Computed values

Q: What does HISS give for a vacancy on the Ga site near the interface of Al$_{2}$SiO$_{5}$ and GaN (0001) (interface 2: N-polar GaN(000$\bar{1}$) against Al$_{2}$SiO$_{5}$, site 4.1 Å into GaN with 4 N neighbours) (remark: one site in one model; the defect moves or rebonds away from this site; includes a wider rearrangement of the stack; not converged with the cell's size; an unsure charge correction; the same calculation in HSE06 missed its lab check)?
A: The effective correlation energy U_eff at charge state +3 is 0.14 eV.

Task: estimate the rev-vdW-DF2 on r²SCAN+rVV10 geometries result for the reaction Ti-O + CH3OH → Ti-OCH3 + H-O of one molecule with one Ti-O bond in amorphous TiO$_{2}$ network (for one 1.93 Å Ti–O bond selected for low product energy, attacked Ti coordinated by 5 O, leaving O by 2 Ti, Ti–O–Ti angle 155°) (remark: the same calculation in r2SCAN+rVV10 missed its lab check on reaction energies; a learned potential made the glass; other bonds change too; the search is unsure in glasses with a metal; the attacked bond doesn't fully break; includes a lasting rearrangement of the glass).
Answer: energy of reaction from the separated gas molecule and glass, negative when energetically favored 0.04 eV

Task: estimate the HSE06 result for Cu incorporated on the Hf sublattice in hafnon (HfSiO$_{4}$) (charge -2, spin 1/2, about C2v symmetry, nucleus: Cu with 4 O at 2.06 to 2.11 Å, part of the defect and with the most spin) (remark: transition-metal guests' couplings missed their lab check; the orbital term is left out, and may be large).
Answer: anisotropic part (A∥ − A$_{iso}$)/2 of the ⁶³Cu hyperfine interaction -308 MHz

Task: estimate the TASK on r²SCAN geometries result for Ta_Zn-doped Zn$_{2}$SnO$_{4}$ (P$_{4122}$) at 6.25% site fraction, 1.5×10²¹ Ta/cm³ (r2SCAN cell dimensions of the dopant-free crystal, periodic neutral dopants on 6-coordinate sites with O ligands, local point group 1, spin-orbit effects excluded) (remark: not checked against measurements; its carriers are neither clearly free nor bound).
Answer: change in energy with doping of the lowest level split from the top of the valence band, for majority spin -0.344 eV, weight of the valence band maximum (VBM) state in its lowest split level, majority spin 13 %, ΔE on doping, 2nd-lowest split VBM level (majority spin) -0.047 eV and host VBM character of the second-lowest VBM-derived majority-spin level 62 %

Q: What does HSE06 give for interstitial H in amorphous In-Ga-Zn-O with an In:Ga:Zn atomic ratio of 1:1:2 (Δμ = 0 relative to ½H$_{2}$, E$_{F}$ = CBM, sample 1 with 162 atoms) (remark: a learned potential made the glass; the activation energy is too high, to judge by measurements)?
A: The E$_{f}$ + E$_{m}$ (lowest formation energy, long-range migration barrier), q = +1 is 0.25 eV.

Q: What does rev-vdW-DF2//r²SCAN+rVV10 give for the reaction N(surface) + 3/2 F2(g) → 3 F(surface) + 1/2 N2(g) on GaN(0001) with a 3/4 ratio of F to top-layer Ga, after replacement of 1.0 N per nm² with 3 F per N (1.05 nm^2 surface supercell) (remark: not checked against measurements; a rebuilt layer, which a real surface needn't reach; the polar slab has an unscreened field)?
A: The integral reaction energy at this coverage, averaged from zero coverage is -9.97 eV.

Task: estimate the PBEsol + non-self-consistent spin-orbit coupling on rescaled r²SCAN geometries result for a freestanding (100) thin film (t = 0.43 nm) of tetragonal W$_{2}$N (I4$_{1}$/amd, #141) (conduction along [001] at 300 K, 2 atomic planes thick) (remark: not checked against measurements).
Answer: conductance per unit width in the ballistic limit (Fermi energy shifted by -0.2 eV) 4.41 G₀/nm, conductance per unit width in the ballistic limit (Fermi energy shifted by -0.1 eV) 3.60 G₀/nm, conductance per unit width in the ballistic limit (Fermi energy shifted by +0.1 eV) 3.47 G₀/nm and conductance per unit width in the ballistic limit (Fermi energy shifted by +0.2 eV) 3.05 G₀/nm

Q: What does HSE06 ΔSCF on r²SCAN+rVV10 geometries give for an F atom (bonded to Hf of the surface) of reacted F2 (split into 2 × F (on Hf)) on F-terminated amorphous HfO$_{2}$ (6.7 F nm⁻²) (at a coverage of 0.84/nm²) (remark: not checked against measurements; one small patch, and a learned potential made the glass; the surface is metastable, as it has a lower form; other products may be lower)?
A: The F 1s binding energy shift relative to F bonded to F in gas-phase F$_{2}$ is -7.67 eV.

Task: estimate the r²SCAN+rVV10 result for the reaction Si-Si + HCl → Si-Cl + H-Si of one molecule with one Si-Si bond in a-Si:H with 10 at.% H (H$_{12}$Si$_{108}$ model) (at one 2.29 Å bond picked for a low transition state, with the attacked Si bonded to 4 Si, and the leaving Si to 4 Si at angles of 62°, 111° and 138° to the bond, at the transition state) (remark: a learned potential made the glass; the attacked bond doesn't fully break).
Answer: magnitude of the imaginary frequency with all other glass atoms fixed 812 cm⁻¹, internuclear distance r(Si–Si), attacked atom to leaving atom 2.38 angstrom, Si(attacked)–Cl(molecule) distance 2.88 angstrom, separation between the incoming molecule's Cl and the transferred H 1.62 angstrom and distance between the leaving Si and the transferred H 1.94 angstrom

Task: estimate the HSE06 on r²SCAN+rVV10 geometries result for Ga-doped tetragonal (P42/nmc) ZrO$_{2}$ with Ga on 6.25% of cation sites and compensating vacancies on 1.56% of O sites (coherent with the (111) plane of the polar phase at +3% biaxial strain, in its own most stable orientation, one SQS supercell (Zr$_{30}$Ga$_{2}$O$_{63}$)) (remark: not checked against measurements; the polar phase is strongly distorted; the tetragonal cell is distorted, and is tetragonal only on average).
Answer: E$_{HOMO}$ − E$_{HOMO}$(polar Pca2_1 film), anion-aligned -0.12 eV and CBO with respect to the polar Pca21 film, aligned at the anions 0.19 eV

Q: What does HSE06 give for Ti incorporated on the Si sublattice neighboring Mg incorporated on the Si sublattice in 4H-SiC (P6$_{3}$mc, #186) (4H polytype, charge 0, spin 1, on the quasi-cubic site of Si and the quasi-cubic site of Si, about C1 symmetry, nucleus: Mg with 4 C at 2.04 to 2.14 Å, part of the defect, 2.14 Å from the atom with the most spin) (remark: the ground state is unsure; the isotropic part lacks core polarization)?
A: The ²⁵Mg HFC principal component A$_{ii}$ (smallest in magnitude) is 6.71 MHz, the ²⁵Mg principal hyperfine coupling constant of intermediate magnitude is 6.94 MHz and the principal value of A(²⁵Mg) with the greatest magnitude is 12.4 MHz.

Q: What does HSE06 give for Ga_Si near the Si$_{3}$N$_{4}$/GaN polar-face interfaces (4.0 Å from the Ga-face GaN (0001) interface (interface 1) into the amorphous Si$_{3}$N$_{4}$, bonded to 4 N) (remark: one site in one model; a metastable level; its rebonding leaves an atom further out short of a bond; involves a charge at which the stack's own anions bond to each other; this method missed its lab check; includes rebonding)?
A: The mass-weighted displacement ΔQ between charge states +1 and 0 is 10.3 amu^½ Å.

Task: estimate the ωB97M-V/C-PCM//B3LYP-D4 result for the aqueous cleavage of the Si-C bond of Si(OH)3-CH3 (a cluster model of a low-k organosilicate) by water (6 further explicit waters, in pure water, an alternative to the lowest path found, direct path with no adduct) (remark: this method missed its lab check).
Answer: ΔG‡ at 25 °C (maximum rise in G from the reactants or any prior minimum) 217.3 kJ mol⁻¹

Task: estimate the HSE06 result for interstitial H near the Si$_{3}$N$_{4}$/Al$_{0.25}$Ga$_{0.75}$N interfaces on both polar faces (2.0 Å into the amorphous Si3N4 from interface 2, the N face, (000-1), of Al0.25Ga0.75N against Si3N4, bonded to 1 N at charge +1, bonded to 1 N at charge -1) (remark: one site in one model; the defect moves or rebonds away from this site; the H stays a proton, with its electrons on the stack's own atoms).
Answer: total spin magnetization in charge state -1 0.00 Bohr magnetons, nearest-neighbour distance of the H atom (H–N), q = -1 1.005 angstrom and IAO charge of the H atom, charge state -1 0.31 e

Q: What does r²SCAN+rVV10//rev-vdW-DF2 give for H abstraction from NH$_{3}$* forming NH$_{2}$* and H* on Mo(110) functionalized with 2.3 acac per nm² (1.75 nm² cell, acac: acetylacetonate) (remark: the same calculation in rev-vdW-DF2 missed its lab check on clean surfaces' barriers; the layer has a lower arrangement that the search missed; any barrier to entering the layer is left out)?
A: The transition-state energy referenced to the vapor-phase reactant is -0.45 eV.

Q: What does r²SCAN+rVV10//rev-vdW-DF2 give for the PFO adsorbate on Co(0001) (remark: the same calculation in rev-vdW-DF2 missed its lab check)?
A: The reaction energy of formation from gaseous H$_{2}$O, PH$_{3}$, HF and H$_{2}$ is -1.93 eV.

Task: estimate the PBEsol at r²SCAN's lattice result for Se incorporated on the P sublattice neighboring a P-on-In antisite in zinc-blende InP (charge +1, C3v symmetry, local vibrational mode: the 2nd highest of 5) (remark: may lie within the host's longitudinal optical band).
Answer: harmonic frequency calculated in the 64-atom host supercell with one k-point 354 cm⁻¹

Q: What does DD-PBE0 on HSE06 geometries give for Nb incorporated on the Zr sublattice neighboring F incorporated on the O sublattice in monoclinic ZrO$_{2}$ (charge 0, spin 1, on the O site with 3 Zr at a mean 2.09 Å, about C1 symmetry, nucleus: Nb with 6 O at 2.09 to 2.28 Å and 1 F at 2.22 Å, part of the defect and with the most spin) (remark: transition-metal guests' couplings missed their lab check; the orbital term is left out, and may be large)?
A: The anisotropic hyperfine constant b of ⁹³Nb (A∥ = a + 2b) is -25.4 MHz.

Task: estimate the RPBE on r²SCAN geometries result for Ir diffusing by the vacancy mechanism in cubic HfC (Fm$\bar{3}$m, #225) (substitutional on the C site, paired with a C vacancy, chemical potentials limited by the elemental phases or spontaneous vacancy formation, competing compounds neglected) (remark: the same calculation in r2SCAN missed its lab check; diffusion in real samples may be far faster).
Answer: Hf-rich activation energy for diffusion via equilibrium vacancies 2.73 eV and C-rich activation energy for diffusion via equilibrium vacancies 3.85 eV

Q: What does PBEsol on r²SCAN geometries give for an interstitial metal atom, Pb, in a-SiN:H with hydrogen concentration of 20 at.% (charge state +4, E$_{F}$ at midgap, averaged over the lowest-energy site of each cell) (remark: not checked against measurements; the glass is a bond-switching model; the guest binds to a flaw of the glass in some cells)?
A: The solution energy relative to bulk Pb is 6.73 eV and the insertion energy relative to an isolated Pb atom is 3.38 eV.

Q: What does LAK ΔSCF on r²SCAN geometries give for an O atom (of a hydroxyl; neighbours Zn at 2.00 Å (which has 4 O), Ga at 2.14 Å (5 O), In at 2.46 Å (6 O); H at 0.970 Å; 0.97 Å from the defect) at interstitial H (charge -1; as a hydroxyl; nearest metals Zn at 2.7 Å, Ga at 2.7 Å, Ga at 2.9 Å, In at 2.9 Å and Ga at 3.2 Å) in amorphous oxide with a metal composition of In:Ga:Zn = 1:3:2 (remark: a learned potential made the glass; metals trap two of the electrons, and in HSE06 such forms are almost never as stable as charge +1; without the cell's charged background, about 0.2 eV higher per unit of positive charge)?
A: The O 1s BE shift vs. mean O BE of the defect-free film is 1.00 eV.

Q: What does r²SCAN+rVV10 on rescaled rev-vdW-DF2 geometries give for N diffusion into the Pt(111) surface (10.6 N/nm² (5/cell), weakest-bound adatom, surface → subsurface (≤ 2.15 Å deep), most stable site of each, rest on the surface) (remark: not checked against measurements; metastable, as a structure with two adatoms bonded lies lower)?
A: The effective barrier for the overall process, ZPE not included is 1.64 eV.

Q: What does RPBE give for ruthenium diffusion along the Σ5 (310)[001] symmetric tilt grain boundary in fcc copper (remark: the same calculation in r2SCAN missed its lab check; may depend on the cell's width)?
A: The E$_{m}$^[1$\bar{3}$0] (Ru interstitial/interstitialcy) is 1.15 eV.

Q: What does r²SCAN molecular dynamics give for one impact of a neutral 25 eV Ar atom on α-quartz SiO$_{2}$(0001) with a geminal silanol coverage of 9.7 nm⁻² after HCl addition at 2.8 nm⁻² (incident along the normal, on a line that passes 1.88 Å from Cl 2.1 Å above the top and 0.48 Å from H 0.6 Å above the top, slab at 0 K, depths below the host's highest atom, negative above it) (remark: the total energy wasn't well conserved; one trajectory, not a mean)?
A: The change in potential energy ΔU at t = 365.9 fs is 6.66 eV and the change in potential energy ΔU at t = 446.7 fs is 5.36 eV.

Q: What does HSE06 give for a substitutional Ga dopant neighboring a substitutional Au dopant in diamond cubic Si (charge +1, spin 1/2, about Cs symmetry, nucleus: Ga with 3 Si at 2.39 to 2.40 Å and 1 Au at 2.64 Å, part of the defect, 4.08 Å from the atom with the most spin)?
A: The atomic spin population (Voronoi partitioning) is 0.012 electrons, the s contribution to the site's PAW-sphere spin magnetisation is -0.002 electrons, the p contribution to the site's PAW-sphere spin magnetisation is 0.009 electrons and the d-orbital spin population in the atom's PAW sphere is 0.006 electrons.

Task: estimate the r2SCAN result for diffusion of the interstitial C along the Σ5 (310)[001] symmetric tilt grain boundary in θ-CuAl2 (remark: not checked against measurements; some host atoms leave their sites in the lowest form).
Answer: diffusion barrier along [001] 0.62 eV, diffusion barrier along [1$\bar{3}$0] 2.04 eV, lowest-direction migration energy relative to bulk -0.23 eV and migration barrier in the easiest direction minus the bulk's, plus the segregation energy -0.52 eV

Q: What does HSE06 ΔSCF on r²SCAN+rVV10 geometries give for an Al atom (in C2H6Al; bonded to 2 C, and to Ge of the surface) of the adsorbed product of the step Ge-H* + AlMe3 → Ge-AlMe2* + CH4 on H-terminated Ge(100)-(2×1) (one H per dimer atom) (at a coverage of 0.78/nm²) (remark: not checked against measurements; the product may have lower forms)?
A: The Al 2p3/2 binding energy shift relative to Al bonded to 3 C in gas-phase trimethylaluminum is -1.29 eV.

Task: estimate the HSE06 result for an N vacancy with added 2 H near the interface of Al2O3 on GaN(0001) (0.9 Å into the GaN from interface 2, the N face, (000-1), of GaN against Al2O3) (remark: one site in one model; includes a wider rearrangement of the stack; the defect moves or rebonds away from this site; an unsure charge correction; the passivant doesn't stay bonded at the defect; not checked against measurements).
Answer: dissociation energy into 2 free H atoms, Fermi level at the VBM of GaN 7.06 eV

Q: What does B3LYP-D4/C-PCM give for the SiH(CH$_{3}$)$_{2}$-OSiH$_{3}$ cluster (model of a silylated oxide or low-k film) undergoing Si-O bond scission by water in aqueous solution (neat H₂O, direct path not via an adduct, 3 added explicit H₂O) (remark: this method missed its lab check)?
A: The ΔG(lower → upper point) at T = 25 °C using the barrier-determining pair from ωB97M-V is 128.7 kJ mol⁻¹.

Q: What does binary-encounter-Bethe (BEB) theory on G0W0 levels//ωB97X-D3(BJ) give for gaseous BCl3(NHMe2) (name: trichloro(dimethylamine)boron) (remark: not checked against measurements)?
A: The Maxwell-averaged electron ionisation rate coefficient ⟨σv⟩ at T$_{e}$ = 2 eV is 4.3e-16 m³/s, the Maxwell-averaged electron ionisation rate coefficient ⟨σv⟩ at T$_{e}$ = 3 eV is 3.9e-15 m³/s, the Maxwell-averaged electron ionisation rate coefficient ⟨σv⟩ at T$_{e}$ = 5 eV is 2.7e-14 m³/s and the Maxwell-averaged electron ionisation rate coefficient ⟨σv⟩ at T$_{e}$ = 10 eV is 1.4e-13 m³/s.

Task: estimate the HSE06 ΔSCF on r²SCAN geometries result for a Ga atom (with a share of the trapped electrons; neighbours O at 1.83, 1.94 and 1.98 Å; nearest metal In at 2.72 Å; 3.02 Å from the defect) at an O vacancy (charge 0; the missing O was bonded to 2 In, 1 Ga and 1 Zn; nearest metals In at 2.3 Å, In at 2.4 Å, Zn at 2.5 Å, Ga at 3.0 Å and Zn at 3.2 Å) in amorphous oxide with a metal composition of In:Ga:Zn = 2:1:3 (remark: not checked against measurements; a learned potential made the glass).
Answer: Ga 2p BE shift vs. mean Ga BE of the defect-free film -0.41 eV

Q: What does r²SCAN+rVV10 give for a shorted capacitor of wurtzite Al0.67Sc0.33N (0001) on Mo(110) and under Ru(0001) (8 cation planes thick, ordered alloy with zigzag chains of the rarer cation, bcc Mo and hcp Ru strained to fit the film, abrupt single-domain model, polarized toward the top interface, planes counted from the interface that the polarization points away from) (remark: not checked against measurements)?
A: The Fermi-level density of states of cation layer 1 is 0.040 per eV per cation, the Fermi-level density of states of cation layer 2 is 0.0040 per eV per cation, the Fermi-level density of states of cation layer 3 is 0.00053 per eV per cation, the Fermi-level density of states of cation layer 4 is 9e-05 per eV per cation, the Fermi-level density of states of cation layer 5 is 0.00024 per eV per cation and the Fermi-level density of states of cation layer 6 is 0.0015 per eV per cation.